Calculated properties

gas-phase reaction SiCl(CH3)3 + cyclo[NHSiH2NHSiH2] → Si(CH3)3(cyclo[NSiH2NHSiH2]) + HCl, second reactant: a molecular model of a silazane ring of two Si; surface modeled: silicon nitride | r2SCAN-D4//ωB97X-D3(BJ) (remark: not checked against measurements; a structure keeps a stray imaginary mode) | activation enthalpy at 298 K (from separated reactants, singlet path) 107.5 kJ/mol
gas-phase reaction Ru(dmpd)2 + Si(OH)4 → Ru(OSi(OH)3)(dmpd) + Hdmpd, second reactant: a molecular model of a silanol, in a model with no Si-H; surface modeled: silica; Hdmpd: 2,4-dimethyl-1,3-pentadiene, dmpd: 2,4-dimethylpentadienyl | PBE0-D3(BJ)//ωB97X-D3(BJ) (remark: not checked against measurements; the saddle lies below the separated products; part of the path wasn't followed, so the barrier may be higher) | activation enthalpy at 298 K (from separated reactants, singlet path) 47.0 kJ/mol
gas-phase reaction ZnMe2 + H2S → ZnMe(SH) + CH4 | r2SCAN-D4//PBE0-D3(BJ) (remark: not checked against measurements; the barrier from the reactants' complex may be much higher) | activation enthalpy at 298 K (one step, from separated reactants) 57.3 kJ/mol
gas-phase reaction Al(N(CH3)2)2(Me-amd) → Al(CH3NC(CH2)NCH3)(N(CH3)2) + HN(CH3)2, Me-amd: N,N'-dimethylacetamidinate | ωB97M(2)//PBE0-D3(BJ) (remark: the same calculation in ωB97M-V missed its lab check on main-group barriers; the saddle lies below the separated products) | activation enthalpy at 298 K (one step) 170.9 kJ/mol
the gas-phase reaction V(OiPr)4 → V(OH)(OiPr)3 + propene | r2SCAN-D4//PBE0-D3(BJ) (remark: not checked against measurements) | activation enthalpy at 298 K (one step) 220.3 kJ/mol
gas-phase reaction BMe2(StBu) → BMe2(SH) + Me2C=CH2 | ωB97M-V//PBE0-D3(BJ) (remark: not checked against measurements) | activation enthalpy at 298 K (one step) 248.4 kJ/mol | Gibbs energy of activation at 298 K and 1 bar (one step) 240 kJ/mol | Gibbs energy of activation at 500 K and 1 bar (one step) 237 kJ/mol | Gibbs energy of activation at 700 K and 1 bar (one step) 234 kJ/mol
the gas-phase reaction V(OEt)4 + H2O → V(OH)(OEt)3 + EtOH | ωB97M-V//PBE0-D3(BJ) (remark: not checked against measurements; the barrier from the reactants' complex may be much higher) | activation enthalpy at 298 K (one step, from separated reactants) 15.8 kJ/mol | Gibbs energy of activation at 298 K and 1 bar (one step, from separated reactants) 68 kJ/mol | Gibbs energy of activation at 500 K and 1 bar (one step, from separated reactants) 103 kJ/mol | Gibbs energy of activation at 700 K and 1 bar (one step, from separated reactants) 137 kJ/mol
the gas-phase abstraction ScCl3 + SiH3 → ScCl2 + SiH3Cl | r2SCAN-D4//ωB97X-D3(BJ) (remark: the same calculation in ωB97M-V missed its lab check on activation energies; the saddle lies below the separated products) | activation enthalpy at 298 K (from separated reactants, doublet path) -23.4 kJ/mol
gas-phase reaction MoF4 + H2 → MoHF3 + HF | ωB97M-V//PBE0-D3(BJ) (remark: not checked against measurements; oxidative addition wasn't searched) | activation enthalpy at 298 K (one step, from separated reactants) 124.8 kJ/mol | Gibbs energy of activation at 298 K and 1 bar (one step, from separated reactants) 157 kJ/mol | Gibbs energy of activation at 500 K and 1 bar (one step, from separated reactants) 179 kJ/mol | Gibbs energy of activation at 700 K and 1 bar (one step, from separated reactants) 202 kJ/mol
gas-phase reaction SiH3(NiPr2) → SiH(NiPr2) + H2 | ωB97M-V//PBE0-D3(BJ) (remark: this method missed its lab check) | activation enthalpy at 298 K (one step) 250.5 kJ/mol | Gibbs energy of activation at 298 K and 1 bar (one step) 252 kJ/mol | Gibbs energy of activation at 500 K and 1 bar (one step) 252 kJ/mol | Gibbs energy of activation at 700 K and 1 bar (one step) 253 kJ/mol
homogeneous gas reaction MoO2Br2 + SiH4 → MoH(O)(SiH3O)Br2 (addition route) | CCSD(T)//ωB97X-D3(BJ) (remark: not checked against measurements; its basis overbinds saddles with such heavy atoms, so the barrier is probably too low) | activation enthalpy at 298 K (from separated reactants, singlet path) 90.3 kJ/mol
the gas-phase reaction Al(CH3)2I → Al(CH2)I + CH4 | r2SCAN-D4//PBE0-D3(BJ) (remark: the same calculation in ωB97M-V missed its lab check on main-group barriers) | activation enthalpy at 298 K (one step) 313.4 kJ/mol
the gas-phase abstraction IrF6 + H → IrF5 + HF | PBE0-D3(BJ)//ωB97X-D3(BJ) (remark: the same calculation in ωB97M-V missed its lab check on activation energies; spin-contaminated; part of the path wasn't followed, so the barrier may be higher; strong spin-orbit coupling is left out) | activation enthalpy at 298 K (from separated reactants, triplet path) -10.2 kJ/mol
gas-phase reaction GeCl3(NHMe) → GeHCl3 + HN=CH2 | ωB97M-V//PBE0-D3(BJ) (remark: not checked against measurements) | activation enthalpy at 298 K (one step) 318.4 kJ/mol | Gibbs energy of activation at 298 K and 1 bar (one step) 322 kJ/mol | Gibbs energy of activation at 500 K and 1 bar (one step) 324 kJ/mol | Gibbs energy of activation at 700 K and 1 bar (one step) 327 kJ/mol
the gas-phase addition MoO2Cl2 + NH3 → MoO(NH2)(OH)Cl2 | PBE0-D3(BJ)//ωB97X-D3(BJ) (remark: not checked against measurements) | activation enthalpy at 298 K (from separated reactants, singlet path) 85.9 kJ/mol
gas-phase oxidative addition Ru(dmbd)(CO)2 + CH3OH → RuH(CH3O)(dmbd)(CO)2, dmbd: 2,3-dimethylbutadiene | PW6B95-D3(BJ)//ωB97X-D3(BJ) (remark: the same calculation in ωB97M-V missed its lab check on activation energies; part of the path wasn't followed, so the barrier may be higher) | activation enthalpy at 298 K (from separated reactants, singlet path) 89.1 kJ/mol
homogeneous gas reaction MoO2Br2 + SiH4 → Mo(SiH3O)(OH)Br2 (addition route) | r2SCAN-D4//ωB97X-D3(BJ) (remark: not checked against measurements) | activation enthalpy at 298 K (from separated reactants, singlet path) 152.4 kJ/mol
gas-phase protolysis ScCp3 + HCOOH → Sc(HCOO)Cp2 + CpH | PBE0-D3(BJ)//ωB97X-D3(BJ) (remark: the same calculation in ωB97M-V missed its lab check on activation energies) | activation enthalpy at 298 K (from separated reactants, singlet path) -60.2 kJ/mol
gas-phase reaction cod → cyclo[CH2CHCHCH2CHCHCHCH] + H2, cod: 1,5-cyclooctadiene | r2SCAN-D4//PBE0-D3(BJ) (remark: the same calculation in ωB97M-V missed its lab check on main-group barriers) | activation enthalpy at 298 K (one step) 249.1 kJ/mol
gas-phase reaction Hf(NMe2)3(OEt) → HfH(NMe2)3 + MeCHO | PBE0-D3(BJ) (remark: not checked against measurements; the saddle lies below the separated products; a lower saddle may have been missed) | activation enthalpy at 298 K (one step) 212.2 kJ/mol | activation entropy at 298 K and 1 bar (one step) -21 J/(mol K)
the gas-phase reaction MoH2Cp2 + Si(NH2)4 → MoH2(NHSi(NH2)3)Cp + CpH, second reactant: a molecular model of an amino group; surface modeled: silicon nitride | PW6B95-D3(BJ)//ωB97X-D3(BJ) (remark: not checked against measurements; another of the model's groups binds in the highest saddle, which may lie too low) | activation enthalpy at 298 K (from separated reactants, singlet path) 167.1 kJ/mol
gas-phase reaction Ta(CH3O)5 → Ta(CH3O)3(HCHO) + CH3OH | optB88-vdW//PBE0-D3(BJ) (remark: the same calculation in ωB97M-V missed its lab check on main-group barriers; the saddle lies below the separated products) | activation enthalpy at 298 K (one step) 178.7 kJ/mol
gas-phase reaction MoO2(Me-amd)2 + NH3 → MoO2(NH2)(Me-amd) + HMe-amd, Me-amd: N,N'-dimethylacetamidinato | PBE0-D3(BJ) (remark: not checked against measurements; the saddle lies below the separated products; the barrier from the reactants' complex may be much higher) | activation enthalpy at 298 K (one step, from separated reactants) 9.0 kJ/mol | activation entropy at 298 K and 1 bar (one step, from separated reactants) -185 J/(mol K)
gas-phase reaction Pt(CH2CHCH2)2 → PtH(CH2CHCH2) + CH2CCH2 | optB88-vdW//PBE0-D3(BJ) (remark: the same calculation in ωB97M-V missed its lab check on main-group barriers; the saddle lies below the separated products; a bond opens before this saddle, over an unknown barrier) | activation enthalpy at 298 K (one step) 122.7 kJ/mol